{"compound": "transition state of the gas-phase protolysis SiI2(CH3)(N(CH3)2) + HI → SiI3N(CH3)2 + CH4", "system": "singlet PES", "method": "ωB97X-D3(BJ)", "H-C distance (forming bond) [Å]": 1.19, "H-C Mayer bond order (forming bond)": 0.58}
{"compound": "pre-reactive complex for the protonolysis reaction Sn(CH3)F3 + HF → SnF4 + CH4 in the gas phase", "system": "in the singlet electronic state", "method": "ωB97X-D3(BJ)", "H-C distance (bond that the reaction forms) [Å]": 3.47, "H-C Mayer bond order (bond that the reaction forms)": 0.00}
{"compound": "product complex of the gas-phase silylation MnCp2 + SiH4 → Mn(SiH3)Cp + CpH", "system": "sextet", "method": "ωB97X-D3(BJ)", "H-C distance (bond that the reaction forms) [Å]": 1.10, "H-C Mayer bond order (bond that the reaction forms)": 0.91}
{"compound": "transition state of the gas-phase protolysis NiCp2 + CH3CH2OH → Ni(CH3CH2O)Cp + CpH", "system": "triplet PES", "method": "ωB97X-D3(BJ)", "H-C distance (forming bond) [Å]": 1.29, "H-C Mayer bond order (forming bond)": 0.59}